DFT results

compound  symmetry  case  theory  remark  work function [eV]  lab value
La6GaSb2  -  (10-10) slab, thickness: approx. 15 Å, indexing: ordered cell, substitution: Lu for outermost La  HISS  -  3.03  -
orthorhombic Zr2TaGe6  C222, No. 21  (001) surface, 20.8 Å thick  r²SCAN+rVV10  -  3.71  -
MgZnIn  -  (11-20) film, about 9 Å thick, with Al for the outermost In  WC  -  3.74  -
CaPd2NiGa4  R-3m  (10-10) surface, 6.0 Å film  DFT-PBEsol  -  4.16  -
cubic Ca2Rh  Fm-3m, No. 225  (111) surface, 15.7 Å thick  r²SCAN+D3(BJ)-ATM+SOC  -  2.60  -
orthorhombic MoReSe4  Pmmn, No. 59  isolated sheet, 2 layers thick  HISS  doubtful  4.47  -
tetragonal Rb  I4/mmm, No. 139  (001) surface, 21.3 Å thick  r²SCAN+SOC  -  2.06  Rb (phase not stated): work function 2.16 eV (relatively uncertain value, photoemission)
Ti2VGe6  C222  (001) surface, 20.0 Å film  DFT-PBEsol  -  3.97  -